DFT-PBEsol run on ZrW3N4 (space group C2/m, monoclinic) finished: average W-site bond length (6 nearest neighbors) = 2.208 Å
DFT-PBEsol run on Hf2W2NbN5 (space group Cm, monoclinic) finished: average W-site bond length (6 nearest neighbors) = 2.215 Å
DFT-r2SCAN run on WNb3C2N2 (space group Pm, monoclinic) finished: average W-site bond length (6 nearest neighbors) = 2.197 Å
DFT-PBEsol run on Ta4WC5 (space group C2/m, monoclinic) finished: average W-site bond length (6 nearest neighbors) = 2.203 Å